Simulation summary

formula  space group  case  theory  remark  energy of formation [eV]
Ti₆InAlC₂  P4/mmm, #123  neutral interstitial indium (Inᵢ), pure-element reservoirs, 30-atom supercell  r2SCAN meta-GGA  doubtful: it includes the strain energy of another functional's geometry  5.05
NbWS₄  Pmma, #51  neutral tungsten antisite on the niobium site (W(Nb)), pure-element reservoirs, 24-atom supercell  PET-MAD-S 1.6 (machine-learned potential)  doubtful: it includes the strain energy of another functional's geometry  0.73
CaMgGe₂Si₂  R3m, #160  neutral germanium antisite on the silicon site (Ge(Si)) (site 1 of 2), pure-element reservoirs, 24-atom supercell  RPBE  doubtful: it includes the strain energy of another functional's geometry  -0.02
In2PSb  P-4m2  neutral In-on-P antisite, 32-atom cell, from the pure elements  r2SCAN meta-GGA  doubtful: it includes the strain energy of another functional's geometry  2.20
WSeTe  P6̄m2, #187  neutral vacancy on the tungsten sublattice (V(W)) (next to 6 Te), pure-element reservoirs, 24-atom supercell  DFT-LDA  doubtful: it includes the strain energy of another functional's geometry  2.27
Hf₃Zr₃N₄O₆  Cm, #8  neutral vacancy on the oxygen sublattice (V(O)) (site 2 of 6), pure-element reservoirs, 32-atom supercell  GGA-PBE  -  6.42
GaAl₃N₄  P3m1, #156  neutral vacancy on the aluminum sublattice (V(Al)) (site 3 of 3), pure-element reservoirs, 32-atom supercell  r2SCAN meta-GGA  doubtful: it includes the strain energy of another functional's geometry  9.60
Zr₂TaNb₅N₅  Pmm2, #25  neutral vacancy on the zirconium sublattice (V(Zr)) (5-fold site), pure-element reservoirs, 26-atom supercell  r2SCAN meta-GGA  -  3.09
zinc-blende AlAs  F-43m  neutral As vacancy, 54-atom cell, As-rich  DFT-LDA  -  3.96
Li₄AgF₅  C2/m, #12  neutral vacancy on the lithium sublattice (V(Li)) (6-fold site), pure-element reservoirs, 30-atom supercell  SevenNet-l3i5 (machine-learned potential)  -  4.28
ScGaAl2Se6  R3  neutral Ga-on-Al antisite (site 1 of 2), 40-atom cell, from the pure elements  DFT-LDA  doubtful: it includes the strain energy of another functional's geometry  1.03
Ga₂AlSb₃  P3m1, #156  neutral vacancy on the gallium sublattice (V(Ga)) (site 1 of 2), pure-element reservoirs, 24-atom supercell  r2SCAN meta-GGA  -  2.36
HfZrTi₂Si₈  Cm, #8  neutral titanium antisite on the silicon site (Ti(Si)) (site 2 of 6), pure-element reservoirs, 24-atom supercell  PET-OMAD-S (machine-learned potential)  -  -0.12
TiSn₃O₈  Cmmm, #65  neutral hydrogen interstitial defect (Hᵢ), pure-element reservoirs, 24-atom supercell  GGA-PBE  -  0.03
TiNbW₂Al₁₂  I4/mmm, #139  neutral niobium antisite on the tungsten site (Nb(W)), pure-element reservoirs, 32-atom supercell  r2SCAN meta-GGA  -  -1.35
chalcopyrite ZnGeP₂  -  neutral germanium antisite on the phosphorus site (Ge(P)), pure-element reservoirs, 32-atom supercell  GGA-PBE  -  1.27